Calculated properties

r²SCAN run on Y2HfN3 (I4/mmm), La_Y, 1 out of 10 finished: substitution energy E_sub = 1.69 eV
BEEF-vdW run on IrO2 (Pa-3), Br substituting for O, 6.25% Br finished: DOS near E_F (about ±0.4 eV) = 0.645 states/eV per atom
PBEsol run on Pd3Cu (P63/mmc), (10-10) surface, film 9.3 angstroms in thickness finished: E_surf = 1.69 J m-2
r²SCAN run on Zr6BI12 (R-3), neutral Zr vacancy, 38-atom cell finished: maximum displacement of a host atom from its unrelaxed position = 0.268 angstrom